DFT results

vdW-DF2 predicts that trigonal BaCaO6Ru2 [P3m1] has an electronic density of states near the Fermi level (within about 0.2 eV) of 0.698 states/eV per atom.
r²SCAN gives monoclinic C3Cr2Mo2 [C2/m] a cell volume per atom of 10.6 Å3/atom.
SOGGA predicts that FeZnPb2O6 [R3] (+3% uniaxial strain along [0001]) has a magnetization M of 0.21 Bohr magnetons per atom.
SCAN predicts that rhombohedral Al2As2Ca [R-3m] (sheared by +5.4% between the [1-100] and [11-20] axes) has a calculated direct gap Eg,dir of 1.233 eV.